Calculated properties

| Formula | Space group | System | Theory | Remark | Result |
|---|---|---|---|---|---|
| ordered Hf0.25Zr0.75N | P-6m2 | biaxially strained by -0.75% in the (0001) plane | DFT (LDA) | - | calculated Eg 0.00 eV |
| AuInO | Cmme | P = 9 GPa | rSCAN | - | density of states N(E) averaged over approximately EF ± 0.2 eV 0.113 states/eV per atom |
| ordered In0.5Ga0.5S | R3m | biaxially strained by +2% in the (0001) plane | HSE06@PBE | - | calculated Eg 1.14 eV |
| Ga5InP6 | P3m1 | +1.8% [1-100]/[11-20] shear strain | DFT-PBEsol | - | electron effective mass m* 0.18 m_0 |
| AlPd5I2 | - | atomically thin sheet, uniaxial strain εyy = -0.75%, y in-plane and ⊥ shortest lattice vector | MACE-MPA-0 (machine-learned potential) | - | strain energy per atom 0.257 meV atom⁻¹; uniaxial stress as force per unit width (positive for tension) -0.518 N/m |
| W2S3Se | - | sheet, +1% uniaxial strain along a shortest lattice vector | DFT (LDA) | doubtful | electron affinity (EA) 3.78 eV |
| Al2Ga2P3As | Pm | +3.6% biaxial strain in (100), no Poisson relaxation | rSCAN | - | electron effective mass m* 0.12 m_0 |
| NbZr2HfO8 | Pmm2 | - | DFT-PBEsol | doubtful | density of states N(E) averaged over approximately EF ± 0.4 eV 0.259 states/eV per atom |